First-principles data

compound & symmetry & functional & mean atomic volume [Å3/atom] \\
\hline
NbTi3Se3Te5 & P3m1 & r2SCAN+rVV10 & 26.0 \\